[r²SCAN] Sc₂CuSe₄ in No. 227: net moment = 0.0 μB/atom
[r2SCAN+rVV10] P4₂/mnm GeO₂(100) with a R3̄m Bi₂GeTe₄(0001) overlayer: work of separation = 0.237 J/m², shortest distance across = 3.16 Å, interface dipole = -0.668 eV
[r2SCAN+rVV10] P6/mmm CoSn(0001) on F-43m InSb(111)A: shortest distance across = 2.52 Å, interface dipole = 0.754 eV
[r²SCAN] TaYN₂ in No. 62, (012) facet: work function = 2.8 eV
[r2SCAN+rVV10 with HSE06 band edges] Cmcm Gd₃NbO₇(100)/I4̄2d CuAlS₂(110) heterostructure, fit 2 (remark: 4f levels left out): valence offset (film less substrate) = -2.17 eV, conduction offset (film less substrate) = -1.05 eV
[r2SCAN+rVV10] Pmn2₁ Cu₂HgSiSe₄(110) with a P6₃/mmc WS₂(0001) overlayer: work of separation = 0.244 J/m², shortest distance across = 3.19 Å, interface dipole = 0.0386 eV
[r2SCAN+rVV10] Fm3̄m Rh(100) with a Pm3̄m LaZn(100) overlayer, fit 3: work of separation = 4.93 J/m², shortest distance across = 2.50 Å, contact potential = -1.04 eV
[r2SCAN+rVV10] F4̄3m InP(110) with a Fddd Sc₂Te₃(001) overlayer: work of separation = 1.00 J/m², shortest distance across = 2.78 Å, interface dipole = -0.0160 eV
[r2SCAN+rVV10] AlLa₃O₆ in No. 36, partner: Ag(001), face: (1 1 0): work of adhesion to Ag(001) by r2SCAN+rVV10 = 0.75 J/m², wetting ratio with Ag(001) by r2SCAN+rVV10 = 0.29, energy of the interface with Ag(001) by r2SCAN+rVV10 = 1.59 J/m²
[r2SCAN+rVV10] Amm2 La₄O₄Se₃(100) with a Cmcm ZrTe₅(010) overlayer: shortest distance across = 3.44 Å, interface dipole = 0.257 eV
[r2SCAN+rVV10] F-43m AlP(110) on Fm-3m BaS(100): work of separation = 0.474 J/m², shortest distance across = 2.34 Å, interface dipole = 1.93 eV
[r2SCAN+rVV10 with HSE06 band edges] F4̄3m CdSe(100)/P4/nmm SrTiN₂(001) heterostructure: valence offset (film less substrate) = -0.703 eV, conduction offset (film less substrate) = -1.23 eV